Cs2KMg3P3 (P4/nmm)
functional: diffusion Monte Carlo on cohesion (with LDA's fixed nodes)
cohesive energy E$_{coh}$ from diffusion quantum Monte Carlo: 2.76 eV atom⁻¹

Nb$_2$Fe (No. 63)
functional: r²SCAN
remark: the magnetic order is undecided
max. atomic moment: 2.06 Bohr magnetons
volume magnetization μ$_{0M}$: 0.00 T
abs(P(E$_F$)): 0.00 %
FM stabilisation energy against the most favourable competing order: 0.0 meV per magnetic atom

Zn3Bi (P-3)
functional: r2SCAN+rVV10
average volume per atom: 21 Å³ per atom

orthorhombic CdSrCs₄Te₄ (I222, no. 23)
functional: r2SCAN+rVV10
average volume per atom: 48 Å³ per atom

SrInAlO$_4$ (No. 62)
functional: r²SCAN
net magnetic moment μ: 0.0 μB/atom

ClF·HF (No. 11)
functional: rev-vdW-DF2
enthalpy of formation: -1.0 eV atom⁻¹

NiTi$_6$N$_7$ (No. 12)
functional: r²SCAN
max. atomic moment: 1.40 Bohr magnetons
volume magnetization μ$_{0M}$: 0.00 T
abs(P(E$_F$)): 0.00 %
FM stabilisation energy against the most favourable competing order: -76 meV per magnetic atom

Cr2B (I4/mcm)
functional: r²SCAN
shear modulus of elasticity: 205 GPa
Young's modulus (Y): 506 GPa

LiPtH$_3$ (No. 63)
functional: r²SCAN
average volume per atom: 9 Å³ per atom

Lu$_2$Co$_3$Ru (No. 194)
functional: r²SCAN
enthalpy of formation: -0.3 eV atom⁻¹

cubic gallium arsenide
functional: r2SCANh
theoretical E$_g$: 1.5 eV
measured: band gap 1.43 eV (sphalerite, at Γ)

Al3CrO6 (R3)
functional: r2SCAN+U
max. atomic moment: 2.42 Bohr magnetons
volume magnetization μ$_{0M}$: 0.00 T
FM stabilisation energy against the most favourable competing order: -2 meV per magnetic atom